DFT results

formula	symmetry	theory	shear modulus G [GPa]	elastic modulus [GPa]
AlInCd4Mg12Tl2Se18	P1	r2SCAN	17	46
Al3MoHf2	P63/mmc	r2SCAN	91	224
Fe6GaSb3	P4/mmm	r2SCAN	23	63
B2 BaS	-	r2SCAN	24	62
CaP2O6N2H6	P21/c	r2SCAN+rVV10	29	70
Al5As3Se3	Pmc21	r2SCAN+rVV10	30	76
BiTe	P-3m1	PBEsol	23	57
GaCoY	Pnma	PBEsol	47	123
Ga3In5Cd3HgS16	R3m	r2SCAN	24	66
RbHf5N6	P-3m1	r2SCAN	108	271
In5Ni3Cs	P6/mmm	r2SCAN+rVV10	23	57
Mo2Sc2MnO12	Pbcn	r2SCAN	24	55
BaSi4O9	Pbcm	r2SCAN	35	83
LiV2Mo2O12As	P21/c	r2SCAN+rVV10	32	74
AlMn3I7	R-3	r2SCAN+U+rVV10	6	16
Lu2Ca4O7	Cmcm	r2SCAN	61	158